Compound & Symmetry & System & Method & Result \\
\hline
In$_2$Ni$_5$Co & I4/mmm & - & PBEsol+DMFT & largest lasting moment of a d shell in the paramagnet 1.237 μB; largest instantaneous moment of a d shell 1.681 μB; mass enhancement of the quasiparticles 2.909 \\
Cu$_2$AgAu$_2$Pd$_2$(001) & C2/m & 17.7 Å thin film & BEEF-vdW & density of states within about 0.2 eV of the Fermi level 0.307 states/eV per atom \\